Calculated properties

| Formula | Symmetry | Theory | Result |
|---|---|---|---|
| rhombohedral Ba3Ga2(HPO3)6 | R-3 | r2SCAN | mn* parallel to the (001) plane 0.90 m_0; conduction-band effective mass along c 0.76 m_0 |
| orthorhombic MnO2 (manganese dioxide) | Pbcn | r2SCAN+U | b-axis electron effective mass 0.83 m_0; me* along a 0.85 m_0; conduction-band effective mass along c 2.4 m_0 |
| monoclinic RbPbNbS4 | P21/m | r2SCAN+rVV10 | electron effective mass along a direction 9° from [100] 1.4 m_0; b-axis electron effective mass 2.3 m_0; effective electron mass at 9° to the ab-plane normal 11 m_0 |
| TlAtBr2 | R-3m | r2SCAN+rVV10 | mn* parallel to the (001) plane 1.3 m_0; conduction-band effective mass along c 0.28 m_0 |
| monoclinic Tl2PaBr4F2 | C2/m | r2SCAN+rVV10 | b-axis electron effective mass 4.8 m_0; effective mass of electrons at an angle of 17° to [10−1] 10 m_0 |
| Tl2SiSe3 | P-1 | r2SCAN+rVV10 | effective mass of electrons at an angle of 13° to [10−1] 0.26 m_0; effective mass of electrons at an angle of 6° to [111] 0.64 m_0; effective electron mass along a direction 11° from [010] 0.92 m_0 |
| rhombohedral CaPdO3 | R-3 | r2SCAN | mn* parallel to the (001) plane 3.8 m_0; conduction-band effective mass along c 16 m_0 |
| AcNpTiO6 | P312 | r2SCAN | mn* parallel to the (001) plane 4.3 m_0; conduction-band effective mass along c 14 m_0 |
| monoclinic C16H16I2O14Zn2 | C2 | r2SCAN+rVV10 | b-axis electron effective mass 18 m_0; effective mass of electrons at an angle of 17° to [101] 26 m_0 |
| monoclinic Na3TcN3 | P21/c | r2SCAN | conduction-band effective mass along the bc-plane normal 2.7 m_0; conduction-band effective mass along c 5.6 m_0; b-axis electron effective mass 11 m_0 |
| monoclinic CuGaI2Br2 | C2 | r2SCAN+rVV10 | effective electron mass at 3° to the ab-plane normal 0.48 m_0; electron effective mass along a direction 3° from [100] 1.0 m_0; b-axis electron effective mass 1.1 m_0 |
| monoclinic K2NaScBr6 | P21/c | r2SCAN+rVV10 | effective electron mass at 12° to the ab-plane normal 10 m_0; b-axis electron effective mass 11 m_0; electron effective mass along a direction 12° from [100] 20 m_0 |
| monoclinic C2H5FeN2O2S | P21/c | r2SCAN+rVV10 | effective mass of electrons at an angle of 5° to [101] 16 m_0; effective mass of electrons at an angle of 3° to [10−1] 26 m_0 |
| orthorhombic CaIn2O4 (calcium indate) | Cmcm | r2SCAN | conduction-band effective mass along c 0.26 m_0; me* along a 0.28 m_0; b-axis electron effective mass 0.29 m_0 |
| K2Sr2NpO6 | C2/m | r2SCAN | me* along a 17 m_0; b-axis electron effective mass 32 m_0 |
| monoclinic KPuGeS3 | P21/m | r2SCAN+rVV10 | b-axis electron effective mass 0.68 m_0; me* along a 15 m_0; electron effective mass perpendicular to the ab plane 47 m_0 |
| monoclinic C19H16BrNO | P21 | r2SCAN+rVV10 | electron effective mass along a direction 2° from [100] 1.8 m_0; effective electron mass at 2° to the ab-plane normal 20 m_0 |
| Li3BN2 | P42/mnm | r2SCAN | mn* parallel to the (001) plane 0.86 m_0; conduction-band effective mass along c 0.59 m_0 |
| rhombohedral Tm6SeO12 | R-3 | r2SCAN | mn* parallel to the (001) plane 0.90 m_0; conduction-band effective mass along c 1.3 m_0 |
| clinopyroxene CaCoGe2O6 | - | r2SCAN+U | electron effective mass me* at 7° from c 0.38 m_0; electron effective mass at 7° from the normal to the bc plane 0.39 m_0; b-axis electron effective mass 0.43 m_0 |
| monoclinic nickel arsenate | - | r2SCAN+U | effective electron mass at 16° to the ab-plane normal 0.42 m_0; effective mass of electrons in the plane perpendicular to that direction 0.40 m_0 |
| monoclinic BaI2·2H2O | C2/c | r2SCAN | electron effective mass at 4° from the normal to the bc plane 0.34 m_0; effective mass of electrons in the plane perpendicular to that direction 0.30 m_0 |
| monoclinic MnSn2O2Br2 | C2/m | r2SCAN+U+rVV10 | electron effective mass along a direction 8° from [100] 0.22 m_0; b-axis electron effective mass 0.54 m_0; effective electron mass at 8° to the ab-plane normal 1.2 m_0 |
| orthorhombic Ba5Nb2O10 | Cmc21 | r2SCAN | conduction-band effective mass along c 0.94 m_0; me* along a 1.0 m_0; b-axis electron effective mass 2.2 m_0 |
| CrSnGeO6 | P42nm | r2SCAN+U | mn* parallel to the (001) plane 5.8 m_0; conduction-band effective mass along c 8.6 m_0 |
| monoclinic CaFe2I8 | C2/m | r2SCAN+U+rVV10 | b-axis electron effective mass 2.4 m_0; electron effective mass me* at 14° from c 18 m_0; electron effective mass at 14° from the normal to the bc plane 26 m_0 |
| orthorhombic SrZnOSe | Cmc21 | r2SCAN | me* along a 0.20 m_0; b-axis electron effective mass 0.25 m_0; conduction-band effective mass along c 0.34 m_0 |
| SrPtF6 | P-31c | r2SCAN | mn* parallel to the (001) plane 8.1 m_0; conduction-band effective mass along c 3.4 m_0 |
| triclinic C14H12Cl2OS | P1 | r2SCAN+rVV10 | electron effective mass me* at 11° from c 12 m_0; electron effective mass at 19° from the normal to the bc plane 24 m_0 |
| CsYMnS3 | Cmcm | r2SCAN+rVV10 | conduction-band effective mass along c 1.6 m_0; me* along a 2.0 m_0; b-axis electron effective mass 18 m_0 |
| SrBiFeTiO6 | R3 | r2SCAN+U | mn* parallel to the (001) plane 6.3 m_0; conduction-band effective mass along c 14 m_0 |
| trigonal LiPbInCl6 | P-31c | r2SCAN+rVV10 | mn* parallel to the (001) plane 1.3 m_0; conduction-band effective mass along c 1.0 m_0 |